Q: What does HSE06 give for a neutral lanthanum-site vacancy (next to 1 As, 2 Bi and 3 Te) in La6Bi2AsTe3 (space group P-1, No. 2) (36-site supercell, all Δμ = 0 relative to the elemental phases) (remark: doubtful: it includes the strain energy of another functional's geometry)?
A: The E_form is 2.83 eV.

Q: What does LDA give for a neutral O interstitial in Pt5S5Se4Te (space group P3m1) (45-atom cell, from the pure elements) (remark: doubtful: it includes the strain energy of another functional's geometry)?
A: The E_form is -1.75 eV.

Q: What does HSE06 give for a neutral Fr vacancy in FrRb2Au3 (space group P4/mmm) (24-atom cell, from the pure elements) (remark: doubtful: it includes the strain energy of another functional's geometry)?
A: The E_form is 2.54 eV.

Task: estimate the r2SCAN result for a neutral cobalt-on-palladium antisite defect in antiperovskite Co3PdN (35-site supercell, all Δμ = 0 relative to the elemental phases).
Answer: E_form 0.43 eV

Q: What does r2SCAN+SOC give for a neutral palladium-site vacancy (site 4 of 4) in Pd13Tl9 (space group P-3m1, No. 164) (44-atom supercell, Tl-rich conditions) (remark: doubtful: it includes the strain energy of another functional's geometry)?
A: The E_form is 0.02 eV.

Task: estimate the r2SCAN result for a neutral nickel-site vacancy in ScNi4Cu (space group F-43m, No. 216) (24-site supercell, all Δμ = 0 relative to the elemental phases) (remark: doubtful: the cells may be in different spin or electronic states, so their differences needn't come from the stated change).
Answer: E_form 1.31 eV

Q: What does optB88-vdW give for a neutral vanadium-site vacancy (11-fold site) in HfV6P4 (space group P-6m2, No. 187) (33-site supercell, all Δμ = 0 relative to the elemental phases) (remark: doubtful: it includes the strain energy of another functional's geometry)?
A: The E_form is 2.25 eV.

Task: estimate the r2SCAN result for neutral interstitial cesium in ordered Cs0.5K0.5InPb (space group P4mm, No. 99) (24-site supercell, all Δμ = 0 relative to the elemental phases) (remark: doubtful).
Answer: E_form 0.78 eV

Task: estimate the PBEsol result for a neutral Zn vacancy (next to 4 Sc and 4 Zn) in ScAgZn2 (space group F-43m) (32-atom cell, from the pure elements).
Answer: E_form 0.92 eV

Q: What does PBEsol give for a neutral oxygen-site vacancy (next to 3 Mo) in Ni2Mo3O8 (space group P63mc, No. 186) (26-site supercell, all Δμ = 0 relative to the elemental phases)?
A: The E_form is 4.68 eV.

Q: What does r2SCAN give for neutral interstitial lead in Mg4PbP2As2 (space group P4/mmm, No. 123) (36-site supercell, all Δμ = 0 relative to the elemental phases)?
A: The E_form is 2.45 eV.

Task: estimate the r2SCAN+D3(BJ) result for a neutral Mg vacancy (next to 10 Mg and 2 Zn) in Mg5Zn (space group R32) (48-atom cell, Zn-rich).
Answer: E_form 0.95 eV

Task: estimate the r2SCAN+D3(BJ) result for a neutral arsenic-on-indium antisite defect (next to 4 P) in ordered In0.375Ga0.625P0.625As0.375 (space group Pmm2, No. 25) (32-site supercell, all Δμ = 0 relative to the elemental phases).
Answer: E_form 2.35 eV

Q: What does r2SCAN give for a neutral Zr vacancy in MgZrCo (space group Cmcm) (36-atom cell, from the pure elements) (remark: doubtful: it includes the strain energy of another functional's geometry)?
A: The E_form is 3.45 eV.

Q: What does HSE06 give for a neutral germanium-site vacancy (next to 2 Ge, 2 Pd and 4 Pt) in Pt7PdGe3Si5 (space group Pm, No. 6) (32-site supercell, all Δμ = 0 relative to the elemental phases) (remark: doubtful: it includes the strain energy of another functional's geometry)?
A: The E_form is 0.71 eV.

Task: estimate the PBEsol result for a neutral cobalt-site vacancy (site 6 of 7) in Co13Ni3 (space group Amm2, No. 38) (32-atom supercell, Ni-rich conditions).
Answer: E_form 2.02 eV

Task: estimate the LDA result for a neutral S-on-Se antisite in CaAl2S2Se2 (space group Cccm) (56-atom cell, from the pure elements) (remark: doubtful: it includes the strain energy of another functional's geometry).
Answer: E_form -0.46 eV

Task: estimate the r2SCAN+SOC result for a neutral titanium-site vacancy (site 2 of 2) in ordered TiTa0.25Nb0.75C2 (space group C2/m, No. 12) (48-site supercell, all Δμ = 0 relative to the elemental phases) (remark: doubtful: it includes the strain energy of another functional's geometry).
Answer: E_form 6.56 eV

Task: estimate the HSE06 result for a neutral tantalum-on-niobium antisite defect (site 1 of 5) in ordered Ta0.125Nb0.875As0.125P0.875 (space group P2, No. 3) (32-site supercell, all Δμ = 0 relative to the elemental phases) (remark: doubtful: it includes the strain energy of another functional's geometry).
Answer: E_form 0.15 eV

Task: estimate the r2SCAN+SOC result for a neutral indium-site vacancy (next to 1 As and 3 Sb) in In4NAs2Sb (space group R3m, No. 160) (32-site supercell, all Δμ = 0 relative to the elemental phases) (remark: doubtful: it includes the strain energy of another functional's geometry).
Answer: E_form 1.51 eV

Q: What does SCAN+rVV10 give for a neutral phosphorus-site vacancy (site 3 of 5) in In6P5Sb (space group P3m1, No. 156) (36-site supercell, all Δμ = 0 relative to the elemental phases) (remark: doubtful: it includes the strain energy of another functional's geometry)?
A: The E_form is 2.47 eV.

Task: estimate the rev-vdW-DF2 result for a neutral polonium-site vacancy in LaPo (space group Fm-3m, No. 225) (32-atom supercell, Po-rich conditions) (remark: doubtful: it includes the strain energy of another functional's geometry).
Answer: E_form 3.39 eV

Q: What does r2SCAN+SOC give for a neutral copper-site vacancy in Pt3Cu2 (space group P4/m, No. 83) (30-atom supercell, Pt-rich conditions) (remark: doubtful: it includes the strain energy of another functional's geometry)?
A: The E_form is 1.08 eV.

Task: estimate the r2SCAN result for a neutral gallium-on-tellurium antisite defect (site 1 of 6) in In6GaTe6Se (space group Cm, No. 8) (42-site supercell, all Δμ = 0 relative to the elemental phases) (remark: doubtful: it includes the strain energy of another functional's geometry).
Answer: E_form 0.33 eV